Simulation summary

rhombohedral Na1 P1 Se2 (space group R-3m), in the NaAsSe₂ lattice; HSE; mean distance to the nearest neighbour 2.751 Å; mean distance from the P site to its 6 nearest neighbours 2.644 Å
monoclinic Mn4 S3 Se1 (space group Cm), in the Cd₄S₃Se lattice; GGA-PBEsol (remark: without LO-TO splitting); highest zone-center phonon 234 cm⁻¹
triclinic Al1 In1 Li2 S3 Se1 (space group P1), +0.8% biaxial strain parallel to (001); M08-HX; calculated band gap 5.94 eV
trigonal C3 Ti1 V1 W1 (space group P3m1), +1% biaxial strain parallel to (10-10); GGA-PBEsol; calculated band gap 0.00 eV
orthorhombic B2 Co2 Mn1 Ni1 (space group Fmm2), [001], [100] shear strain component = +0.75%; r²SCAN; mean distance to the nearest neighbour 2.131 Å; shortest distance from Ni to its first shell of neighbours 2.153 Å; longest distance from Ni to its first shell of neighbours 2.714 Å
tetragonal Al2 B1 P3 (space group I-4m2), [110], [001] shear strain component = +6.75%; r²SCAN; mean distance to the nearest neighbour 2.183 Å; shortest distance from B to its first shell of neighbours 2.069 Å; longest distance from B to its first shell of neighbours 2.139 Å
ScInF4 (space group C2/c); r²SCAN; volume 16.1 Å³ per atom
Zr4TeSe7 (space group P3m1); r2SCAN+D3(BJ); formation energy -1.51 eV per atom
monoclinic Br2 Cl1 Si1 (space group C2/m); rVV10 (remark: without LO-TO splitting); highest zone-center phonon 557 cm⁻¹
rhombohedral Ag1 Ba2 P1 (space group R-3m); HSE; formation energy -0.75 eV per atom
orthorhombic Mg1 Pb2 S3 (space group Immm); r2SCAN+rVV10; volume 23.3 Å³ per atom
monoclinic La1 O8 Sc1 Ta2 (space group C2), (100) biaxial strain, ε_∥ = -3%, ε_⊥ = 0; r²SCAN; lowest optical phonon at the zone centre (negative if imaginary) 98.94 cm⁻¹; mean electronic relative permittivity 4.734; long-wavelength refractive index (mean over directions) 2.176